Computed values

r2SCAN predicts that Au on Ge's site in diamond-cubic Ge [Fd-3m] (charge -1) (remark: rough, as its electronic state depends on the k-points; sensitive to a small gap between the defect's levels) has a radial force constant kr between Au and each of its 3 nearest Ge neighbours of 7.0 eV/Å² and a bond-stretching force constant k between Au and its 4th closest Ge atom of 5.7 eV/Å².